Simulation summary

We ran r²SCAN+rVV10 on a free-standing (001) film of 6 cation layers cut from antipolar orthorhombic (Pbca) ZrO2 (indexed on a 10.1 × 5.3 × 5.1 Å cell, bare, doped with 2 Al for Zr and 1 O vacancy per 53 Å² cell, dopants in the middle layers) (remark: not checked against measurements; the doped film is only metastable) and found that its layer-resolved mean bond-vector change on doping, cation layer 1 from either surface, face-averaged is 0.22 angstrom, its layer-resolved mean bond-vector change on doping, cation layer 2 from either surface, face-averaged is 0.34 angstrom and its layer-resolved mean bond-vector change on doping, cation layer 3 from either surface, face-averaged is 0.50 angstrom.

We ran rev-vdW-DF2 on iron cluster (n = 4) on a bare GaN(10-10) substrate (not reacted with the substrate) (remark: the same calculation in r2SCAN+rVV10 missed its lab check; rests on an intact structure that is metastable against reacting with the surface; the flat form isn't level) and found that its energy of the heaped or upright form relative to the flat-lying form is 0.07 eV.

When chromium substituting for lanthanum in A-type lanthanum sesquioxide (total magnetization (μB): 1 for q = +2, 2 for q = +1) is calculated with HSE06 (remark: the host also self-traps holes; such energies were too low in their lab check), the vertical emission energy for radiative capture of a hole by the defect in charge state +1 is 0.13 eV and the vertical valence-band-to-defect transition energy, initial charge +2 is 2.64 eV.

When an O atom (bonded to 2 In and 2 Zn; 3.02 Å from the defect) at an O vacancy with one H 2.9 Å away (charge -1; as H on metal; the missing O was bonded to 2 Ga and 1 Zn; the metals nearest to the vacant site are In at 2.1 Å, In at 2.1 Å, Zn at 2.2 Å, Zn at 3.3 Å and Ga at 3.4 Å) in amorphous InGaZnO_x (In/Ga/Zn molar ratio 2/1/2) is calculated with HSE06 on r²SCAN geometries (remark: such values missed their lab check; a learned potential made the glass; it may ionize in a larger cell; metals trap two of the electrons, and in HSE06 such forms are almost never as stable as charge +1; includes a lasting rearrangement of the glass), the ¹⁷O quadrupolar coupling constant C_Q is -3.22 MHz.

When interfacial diffusion of F at the Rh(111)/α-Al2O3(0001) coincidence interface with Al termination (domain-matched at 3:1 surface unit cells, 30° twist, Al2O3 carrying strains of -2.2% and -2.2%) is calculated with r2SCAN (remark: this method missed its lab check; an idealized interface; the cell's two interfaces act on each other across the thin layer), the [-101] diffusion activation energy, migration plus any defect formation is 2.13 eV and the [1-21] diffusion activation energy, migration plus any defect formation is 2.13 eV.

When an O atom (bonded to 1 Ga and 2 Zn at 1.81 to 2.02 Å) in amorphous Ga-Zn-O with Ga:Zn = 1:1 (no defects, quench #3) is calculated with r²SCAN with semicore states (remark: such values missed their lab check; a learned potential made the glass), the ¹⁷O quadrupolar coupling constant C_Q is 3.36 MHz.

When a Ga atom (bonded to 5 O; to 4 O without the defect; 3.72 Å from the defect) at an O vacancy holding one H (charge +1; as H on metal; the missing O was bonded to 3 Ga; nearest metals Ga at 1.7 Å, Ga at 2.1 Å, Ga at 2.3 Å, Ga at 3.3 Å and Ga at 3.3 Å) in amorphous Ga2O3 (a-Ga2O3) is calculated with HSE06 on r²SCAN geometries (remark: such values missed their lab check; a learned potential made the glass), the ⁷¹Ga QCC (C_Q) is -18.6 MHz.

We ran r2SCAN on Ge substituting for Al at the Σ5 (310)[001] symmetric tilt grain boundary in θ-CuAl2 (substitutional at the most open Al site, one solute per 0.91 nm²) (remark: not checked against measurements) and found that its energy change on moving the solute from a substitutional site in bulk CuAl2 to the segregation site is -0.05 eV.

When a Bi monomer on Zr(0001) is calculated with PBEsol, the nearest-neighbor Zr distance at the saddle point of the minimum-barrier hop is 2.95 angstrom, the Δz from the clean surface's topmost atom, at the saddle point of the hop with the lowest activation energy is 2.33 angstrom and the magnitude of the adatom's Hirshfeld spin moment at the transition state of the lowest-barrier hop is 0.00 Bohr magnetons.

We ran HSE06 on near-interface In_Si in a-SiO2/a-InGaZnO4 (model 2) (a-SiO2 side, 5.7 Å from interface 1, site with 4 O nearest neighbors) (remark: one site in one model; involves a charge at which the stack's own anions bond to each other; this method missed its lab check) and found that its effective U for charge state 0 is 0.34 eV.

We ran HSE06 on one N atom replacing one O atom in amorphous In-Ga oxide (In:Ga atomic ratio 1:5) (in place of an O atom that had three Ga nearest neighbors at 1.84, 1.90 and 1.98 Å) (remark: a learned potential made the glass; not checked against measurements, and a related check on crystals missed; one site in one model; includes a lasting rearrangement of the glass) and found that its reaction energy for filling the oxygen vacancy with ½N2 (charge state +2 → -1, Fermi level at the CBM, negative if favorable) is 0.10 eV.

When carbon substituting for oxygen complexed with magnesium substituting for hafnium in ordered Hf0.5Zr0.5O2 [Pc] (polar orthorhombic phase, Hf and Zr in alternate (001) planes, charge +1, spin 1/2, on the O site with 2 Hf and 1 Zr at a mean 2.11 Å, about C1 symmetry, nucleus: O with 2 Zr at 2.10 to 2.30 Å and 2 Hf at 2.13 to 2.20 Å, 2.61 Å from the atom with the most spin) is calculated with r²SCAN on HSE06 geometries (remark: this charge is never the stable one; in a test radical the isotropic part was over 25% off the all-electron value), the ¹⁷O isotropic hyperfine coupling constant is -14.1 MHz and the A_dip(¹⁷O) (A∥ = A_iso + 2A_dip) is -3.65 MHz.